{"formula": "IrSnTa", "sg": "#216", "xc": "AM05", "electron effective mass [m_e]": 0.28}
{"formula": "Na2SbScSe4", "sg": "#10", "xc": "r2SCAN meta-GGA", "remark": "doubtful", "electron effective mass [m_e]": 0.35}
{"formula": "Ba6BiBr3Sb2", "sg": "#12", "xc": "r2SCAN+SOC", "remark": "doubtful", "electron effective mass [m_e]": 0.42}
{"formula": "PbSi5C6", "sg": "P-4m2", "xc": "DFT-LDA", "electron effective mass [m_e]": 0.34}